hexagonal tantalum mononitride (P-62m), Ar bound to the N vacancy by r²SCAN+rVV10 on rescaled r²SCAN geometries (remark: not checked against measurements; the small cell strains the interstitial, raising its energy) => log10 of the vacancy concentration per host atom required to trap 50% of the Ar at 100 °C -29.7, log10 of the vacancy concentration per host atom required to trap 50% of the Ar at 400 °C -16.8, log10 of the vacancy concentration per host atom required to trap 50% of the Ar at 800 °C -10.8